Computed values

surface reaction BOC(CH3)(CHC(CH3)(O))(ads) → acac(ads) + B(ads) on Ru(10-15), acac: acetylacetonate by optB88-vdW//rev-vdW-DF2 (remark: the same calculation in rev-vdW-DF2 missed its lab check) => activation barrier from the adsorbed reactant 0.88 eV